At the PET-OMat-S (machine-learned potential) level, Rb2SBr6 (Fm-3m) shows a compression modulus of 11 GPa.

At the HISS+SOC level, tungsten vanadium carbide (W3VC4) (Pmm2) shows a D(E) averaged from about 0.2 eV below to about 0.2 eV above E_F of 0.321 states/eV per atom.

At the r2SCAN level, TiGeO4 (I-4m2) shows a calculated bandgap energy of 2.8 eV.

According to PET-OMat-S (machine-learned potential), K2LiAlH6 (Fm-3m) (at 3 GPa) has a volume per atom of 11 Å³/atom.

According to PBEsol, Ta4Cr3 (P6/mmm) (+3.6% uniaxial strain along [0001], other dimensions held) (remark: without LO-TO splitting) has a highest optical phonon frequency at Γ of 295 cm-1.

At the WC level, the Sc-Ti-Ir compound ScTiIr (P-62m) shows a calculated bandgap energy of 0.0 eV.

At the rMS-RPBEl level, InAlPAs (Pmm2) (+0.75% uniaxial strain along [001]) shows a volume per atom of 25 Å³/atom.

At the r2SCANh level, LaCuSnS3 (P21/m) (+2% biaxial strain in the (001) plane) shows a calculated bandgap energy of 2.0 eV.

According to LDA, the V-Ir-Sn compound VIrSn (F-43m) (remark: doubtful: the gap is so narrow that the bands may be inverted) has an electron effective mass of 0.35 m_e.

According to HSE06, IrSbSe (Pmn21) has a calculated min. direct gap of 1.565 eV.

At the PBEsol level, zinc hafnium nitride (ZnHfN2) (R-3m) shows a volume per atom of 14 Å³/atom.

At the SevenNet-0+D3(BJ) (machine-learned potential) level, Zn6Se2Te3S (P1) shows a compression modulus of 59 GPa.

At the HSE06 level, Pb3Hg3S4Se2 (P3m1) shows a volume per atom of 32 Å³/atom.

According to PBEsol, potassium gold sulfide (KAuS) (Cmcm) has a compression modulus of 16 GPa.

At the PBEsol level, lithium strontium nitride (LiSrN) (P42/mmc) shows a ΔH_f of -0.6 eV atom⁻¹.

According to PBEsol, Ti3Mo2Zr3C8 (P3m1) (remark: without LO-TO splitting) has a highest optical phonon frequency at Γ of 758 cm-1.